Simulation summary

DFT (PBEsol) gives Hg₃ZnSeTe₃ in Pmm2, no. 25 a bulk modulus B0 of 46 GPa.
PET-OMat-S (machine-learned potential) predicts that Zr₄AuGe in P4/mcc, no. 124 has a bulk modulus B0 of 111 GPa.
DFT (PBEsol) predicts that Ca₆SnSiO₂ in Fm-3m, no. 225 has a bulk modulus B0 of 63 GPa.
SevenNet-l3i5+D3(BJ) (machine-learned potential) gives MgZn₅STe₂Se₃ in Pm, no. 6 a bulk modulus B0 of 58 GPa.
DFT (PBEsol) gives Ga5P2AsSb2 in Imm2 a bulk modulus B0 of 66 GPa.
DFT (PBEsol) predicts that V₄O₂H₇F in P1, no. 1 has a bulk modulus B0 of 64 GPa.
DFT (PBEsol) gives Nb₃N₂ in R-3c, no. 167 a bulk modulus B0 of 294 GPa.
DFT (r2SCAN) gives RhPtGe in F-43m a bulk modulus B0 of 205 GPa.
SevenNet-0 (machine-learned potential) predicts that CdHgZn₈Se₆Te₄ in C2, no. 5 has a bulk modulus B0 of 48 GPa.
DFT (PBEsol) predicts that SrCo₄RhP₂ in Immm, no. 71 has a bulk modulus B0 of 155 GPa.
PET-OMat-S (machine-learned potential) gives V₁₁Co in Immm, no. 71 a bulk modulus B0 of 180 GPa.
MACE-MPA-0 (machine-learned potential) gives cubic TiS₂ in Fd-3m, no. 227 a bulk modulus B0 of 44 GPa. As measured, TiS2 (P-3m1) has a bulk modulus of 45.9 GPa.